At the PET-MAD-S 1.6 (machine-learned potential) level, a neutral missing Ni atom (v<sub>Ni</sub>) in C15 CaNi<sub>2</sub> (Fd-3m, cubic) (calcium-rich, 24 atoms/cell) shows a defect formation enthalpy ΔH<sub>f</sub> of 1.30 eV.
According to SCAN, a neutral missing Sn atom (v<sub>Sn</sub>) (site 1 of 3) in SiSn (P3m1, trigonal) (silicon-rich, 24 atoms/cell) (remark: doubtful: it includes the strain energy of another functional's geometry) has a defect formation enthalpy ΔH<sub>f</sub> of 2.39 eV.
At the PET-OMat-S+D3(BJ) (machine-learned potential) level, neutral antisite Sn on the Ge sublattice (Sn<sub>Ge</sub>) (site 4 of 5) in Sn<sub>3</sub>Ge<sub>5</sub> (P3m1, trigonal) (tin-rich, 32 atoms/cell) shows a defect formation enthalpy ΔH<sub>f</sub> of -0.05 eV.
At the PBE+D3(BJ) level, the neutral In self-interstitial (In<sub>i</sub>) in In<sub>4</sub>TeSe<sub>2</sub>S (R3m, rhombohedral) (32-atom host supercell, chemical potentials taken from the elemental phases) (remark: doubtful) shows a defect formation enthalpy ΔH<sub>f</sub> of 1.42 eV.
According to DFT-r2SCAN, a neutral B interstitial in Ti2MoWH2 (Cm) (24-atom cell, from the pure elements) (remark: doubtful: it includes the strain energy of another functional's geometry) has a defect formation enthalpy ΔH<sub>f</sub> of 0.76 eV.
According to PET-OMat-S (machine-learned potential), a neutral missing Si atom (v<sub>Si</sub>) (site 1 of 8) in GeSi<sub>4</sub> (R3m, rhombohedral) (silicon-rich, 40 atoms/cell) has a defect formation enthalpy ΔH<sub>f</sub> of 3.19 eV.
At the PET-MAD-S 1.6 (machine-learned potential) level, neutral antisite Cu on the S sublattice (Cu<sub>S</sub>) (5-fold site) in covellite CuS (copper-rich, 36 atoms/cell) shows a defect formation enthalpy ΔH<sub>f</sub> of 2.91 eV.
At the DFT-PBE level, a neutral missing O atom (v<sub>O</sub>) (site 4 of 8) in HfZrSi<sub>2</sub>O<sub>8</sub> (Pm, monoclinic) (24-atom host supercell, chemical potentials taken from the elemental phases) shows a defect formation enthalpy ΔH<sub>f</sub> of 5.58 eV.
According to DFT-PBEsol, neutral interstitial H (H<sub>i</sub>) in BC<sub>2</sub>As (Pmm2, orthorhombic) (referenced to the elemental phases, 32 atoms per supercell, biaxial ε<sub>∥</sub> = +1% in (100)) has a defect formation enthalpy ΔH<sub>f</sub> of -0.07 eV.
According to PET-OMat-S (machine-learned potential), a neutral missing Si atom (v<sub>Si</sub>) (site 3 of 3) in Si<sub>3</sub>Ge<sub>3</sub>N<sub>8</sub> (Pm, monoclinic) (28-atom host supercell, chemical potentials taken from the elemental phases) has a defect formation enthalpy ΔH<sub>f</sub> of 11.14 eV.
According to DFT-PBEsol, a neutral As vacancy (site 5 of 5) in In5GaPAs5 (P3m1) (36-atom cell, from the pure elements) has a defect formation enthalpy ΔH<sub>f</sub> of 2.34 eV.
According to DFT-PBE, neutral antisite Ag on the Ga sublattice (Ag<sub>Ga</sub>) in Ag<sub>2</sub>InGaS<sub>4</sub> (I-4, tetragonal) (32-atom host supercell, chemical potentials taken from the elemental phases) has a defect formation enthalpy ΔH<sub>f</sub> of 2.81 eV.
According to AM05, neutral interstitial F (F<sub>i</sub>) in beta-InCl (Cmcm, orthorhombic) (chlorine-rich, 24 atoms/cell) (remark: doubtful: it includes the strain energy of another functional's geometry) has a defect formation enthalpy ΔH<sub>f</sub> of -2.16 eV.
At the PET-MAD-S 1.6 (machine-learned potential) level, a neutral missing Ge atom (v<sub>Ge</sub>) (site 5 of 6) in SnGe<sub>3</sub> (P3m1, trigonal) (germanium-rich, 32 atoms/cell) (remark: doubtful: a label or description may not fit the structure that was computed) shows a defect formation enthalpy ΔH<sub>f</sub> of 2.27 eV.
At the DFT-PBE level, a neutral missing Ga atom (v<sub>Ga</sub>) (site 1 of 3) in Ga<sub>3</sub>AlAs<sub>4</sub> (P3m1, trigonal) (32-atom host supercell, chemical potentials taken from the elemental phases) shows a defect formation enthalpy ΔH<sub>f</sub> of 3.11 eV.
At the r²SCAN+D3(BJ)-ATM level, a neutral Se-on-S antisite (site 1 of 3) in In4S5Se (C2) (40-atom cell, from the pure elements) shows a defect formation enthalpy ΔH<sub>f</sub> of 0.36 eV.
According to MACE-MPA-0 (machine-learned potential), neutral antisite Sc on the Ga sublattice (Sc<sub>Ga</sub>) in ScInGa<sub>2</sub>O<sub>6</sub> (P-3m1, trigonal) (30-atom host supercell, chemical potentials taken from the elemental phases) has a defect formation enthalpy ΔH<sub>f</sub> of -3.77 eV.
According to PET-OMAD-S (machine-learned potential), a neutral H interstitial in SnSi2CGe2 (P3m1) (under -2% of biaxial strain in the (0001) plane (on the ordered crystal's own axes), 54-atom cell, from the pure elements) has a defect formation enthalpy ΔH<sub>f</sub> of 0.71 eV.
At the DFT-PBEsol level, a neutral W-on-Al antisite in WAl12 (Im-3) (26-atom cell, Al-rich) (remark: doubtful: it includes the strain energy of another functional's geometry) shows a defect formation enthalpy ΔH<sub>f</sub> of 2.00 eV.
According to DFT-r2SCAN, neutral interstitial O (O<sub>i</sub>) in Ag<sub>9</sub>Ga<sub>2</sub>Sn (P-3, trigonal) (36-atom host supercell, chemical potentials taken from the elemental phases) has a defect formation enthalpy ΔH<sub>f</sub> of -1.11 eV.
At the DFT-PBEsol level, a neutral missing Al atom (v<sub>Al</sub>) (site 1 of 5) in Co<sub>2</sub>PtCu<sub>2</sub>Al<sub>5</sub> (P4mm, tetragonal) (40-atom host supercell, chemical potentials taken from the elemental phases) shows a defect formation enthalpy ΔH<sub>f</sub> of 2.18 eV.
At the AM05 level, a neutral Si-on-Ge antisite in GeSi2N4 (P21/m) (28-atom cell, from the pure elements) (remark: doubtful: it includes the strain energy of another functional's geometry) shows a defect formation enthalpy ΔH<sub>f</sub> of -2.57 eV.
According to DFT-PBE, the neutral O self-interstitial (O<sub>i</sub>) in paratellurite (TeO<sub>2</sub>) (oxygen-rich, 24 atoms/cell) (remark: doubtful) has a defect formation enthalpy ΔH<sub>f</sub> of 1.33 eV.
According to DFT-r2SCAN, neutral antisite Pt on the Ga sublattice (Pt<sub>Ga</sub>) (5-fold site) in YPtGa<sub>3</sub> (I-4m2, tetragonal) (25-atom host supercell, chemical potentials taken from the elemental phases) has a defect formation enthalpy ΔH<sub>f</sub> of -0.45 eV.